Task: estimate the Meep, on r2SCAN result for monoclinic Fe7TaO12 (#12).
Answer: 193 nm extinction ratio as a wire-grid polarizer 21.2 dB and wire-grid polarizer transmittance at 193 nm 30 %